DFT results

| formula | case | method | remark | result |
|---|---|---|---|---|
| an O vacancy holding two H in amorphous InGaZnO4 | 16 sampled sites that can trap electrons, Fermi level at the conduction band minimum | HISS | a learned potential made the glass; not checked against measurements | site fraction with stable q = +2 75 %; site fraction with stable q = 0 25 % |
| O$_2$* dissociation to 2 O* on Si-terminated tetragonal MoSi$_2$(112) in the presence of preadsorbed oxygen (12.1 atoms/nm²) | supercell area of 1.24 nm² | RPBE//rev-vdW-DF2 | the layer has a lower arrangement that the search missed; the surface itself rearranges; the layer rearranges into a higher form than its reference, and a lower one may exist; may include a further rebuilding of the surface; the path may rise further; any barrier to entering the layer is left out; only an estimate, as no saddle converged | transition-state energy relative to the gas-phase reactant -1.32 eV |
| α-cristobalite SiO2(101) with 4.9 single silanols per nm² | etch step (*O)3Si(OH) + H2O(g) → (*O)2Si(OH)2 + *OH (H2O breaking the Si-O back bond, with a neighbouring group of the surface as the proton's relay), 1.63 nm² cell | r2SCAN+rVV10 | - | zero-point contribution to the activation barrier measured from the adsorbed reactant -0.10 eV; transition-state ZPVE relative to that of the separated reactants 0.01 eV; ZPE correction to the reactant adsorption energy 0.11 eV; zero-point energy difference, product minus isolated reactants 0.11 eV |
| H at an interstitial site in amorphous In-Zn oxide (In:Zn = 1:1 at. ratio) | N = 162 atoms, sample 3, E$_F$ − E$_{CBM}$ = 0, with respect to ½H$_2$ | HISS | a learned potential made the glass; the activation energy is too high, to judge by measurements | ΔE$_f$(min) + ΔE$_m$(long-range) for charge state +1 0.02 eV |
| H-covered (000-1) surface of GaN | neutral In atom on Ga's site, 3/4 ML H, 1.05 nm² supercell | r2SCAN+rVV10 | - | Bader charge of the In atom (in the second atomic layer) 1.60 e; Bader charge of the In atom (in the fourth atomic layer) 1.58 e; Bader charge of the In atom (in the sixth atomic layer) 1.58 e |
| RhCl(CO)2 adsorbed on Rh(211) | - | optB88-vdW//rev-vdW-DF2 | the same calculation in rev-vdW-DF2 missed its lab check; some starts fell apart, so it may be short-lived | chemisorption or physisorption energy (negative if bound) -4.29 eV; formation energy (reference states: Rh(s), CH$_4$(g), H$_2$O(g), HCl(g), H$_2$(g)) 0.50 eV |
| H$_3$O⁺-mediated Si–N hydrolysis in the SiN_x cluster model Si(NHSiH$_3$)$_3$-NH$_2$ in aqueous acid | 3 additional explicit H₂O, etchant at 1 mol L⁻¹, associative reaction path | ωB97M-V/C-PCM//B3LYP-D4 | this method missed its lab check; ωB97M-V's Si-N barriers are far below those from measured etch rates | overall free-energy barrier ΔG‡ (25 °C, largest climb from the reactants or any earlier minimum) 39.2 kJ/mol; log10 of the Eyring rate constant per bond (s⁻¹) at 25 °C and 1 M etchant 5.9 |
| CCCCC* dissociation into CCCC* and C* on Ir(211) | - | rev-vdW-DF2 | - | breaking C–C bond length in the transition state 2.01 angstrom; absolute value of the transition-state imaginary frequency, frozen slab 403 1/cm; q$_{Bader}$(ads) at the TS -1.04 e; ΔE$_{ZPE}$‡ for the forward reaction -0.05 eV |